DFT results

crystal & symmetry & system & functional & remark & result \\
\hline
Li$_{2}$TaNbO$_{6}$ (lithium tantalum niobium oxide) & R-3 & [1-100] axis strained by +2.4%, remaining dimensions unchanged & PBE & - & theoretical energy band gap 2.71 eV \\
LiPbTiH$_{6}$ (lithium lead titanium hydride) & P4$_{2}$/mmc & - & AM05 & doubtful: it includes the strain energy of another functional's geometry & relative energy vs. F-43m ordering 33.01 meV atom⁻¹ \\
ScInAl$_{2}$O$_{6}$ (scandium indium aluminum oxide) & R3 & - & MACE-MPA-0+D3(BJ) (machine-learned potential) & - & compression modulus 177 GPa \\
Mg$_{2}$CdZnO$_{4}$ (magnesium cadmium zinc oxide) & P4/mmm & (001) biaxial strain, ε = +1.5% & SevenNet-l3i5 (machine-learned potential) & without LO-TO splitting & highest optical phonon frequency at Γ 555 cm^-1 \\
BiSb$_{3}$S$_{6}$ & - & two-dimensional crystal & PW91 & - & EA 5.19 eV \\
Ca$_{3}$CrMnO$_{6}$ (calcium chromium manganese oxide) & R-3c & - & PBE+U & - & unit cell dimension a 9.247 angstrom; length of lattice vector c 10.83 angstrom \\
BiScN$_{2}$ (bismuth scandium nitride) & C2/m & - & PBEsol & - & heat of formation -0.60 eV/atom \\
K$_{6}$NCl$_{3}$ & Fm-3m & - & PET-MAD-S 1.6 (machine-learned potential) & - & V/N 35.4 A^3/atom \\
La$_{2}$RuCoO$_{6}$ (lanthanum ruthenium cobalt oxide) & Fm-3m & - & LDA & - & heat of formation -2.44 eV/atom \\
Zr$_{2}$NbWC$_{4}$ (zirconium niobium tungsten carbide) & C2/m & +2.4% axial strain in the [100] direction & r2SCAN & - & V/N 11.9 A^3/atom \\
Sc2I3Br3 & R3 & - & PBE+D3(BJ) & - & hole eff. mass (directional harmonic avg.) 0.686 m_e; Voigt–Reuss–Hill shear modulus 9.06 GPa; Young's modulus (Voigt–Reuss–Hill average) 22.30 GPa; elastic constant C$_{11}$ 37.59 GPa; elastic constant C$_{12}$ 10.25 GPa \\
monoclinic InGaO3 & C2/m & +1.6% biaxial strain in the (001) plane, other dimensions held & PET-OMAD-S (machine-learned potential) & - & E(ε) − E(0) 6.407 meV atom⁻¹; average of the two in-plane principal stresses (tension taken as positive) 4.926 GPa \\
SnCO$_{4}$ & Cc & +2% biaxial strain in (001), no Poisson relaxation & PBEsol & - & theoretical energy band gap 2.28 eV \\
Zr$_{2}$SnPtS$_{8}$ (zirconium tin platinum sulfide) & C2/m & ordered, space group C2/m, 33% unlike pairs & PBE & - & energy per atom referenced to the C2/m-ordered phase with 67% unlike pairs -26.38 meV atom⁻¹ \\
ErS (erbium sulfide) & Fm-3m & - & PBE & not the ground state; without LO-TO splitting & highest optical phonon frequency at Γ 242 cm^-1 \\
Mg3ZnO4 & P3m1 & -3% biaxial strain in the (11-20) plane & PBEsol & - & conduction-band effective mass 0.30 m_e \\